Compound & Space group & Theory & Remark & Pugh's ratio B/G & Longitudinal elastic wave velocity (v_l) [km/s] & Speed of sound (transverse waves) [km/s] & Debye-averaged speed of sound [km/s] & θ_D [K] & Minimum lattice thermal conductivity κ_min [W/(m·K)] \\
\hline
Au4InSnSb2 & I4/mmm & r²SCAN & metallic, and in good metals electrons carry most of the heat & 5.97 & 3.01 & 1.11 & 1.26 & 132 & 0.36 \\
Y2ZnSe & Cmcm & r²SCAN & metallic, and in good metals electrons carry most of the heat & 1.73 & 4.83 & 2.76 & 3.07 & 318 & 0.70 \\
LaAcO2(O2) & Cm, No. 8 & r²SCAN & - & 2.42 & 5.07 & 2.62 & 2.93 & 343 & 0.89 \\
Zn4P6N12Te & I-43m, No. 217 & r²SCAN & - & 1.97 & 8.06 & 4.43 & 4.94 & 635 & 1.8 \\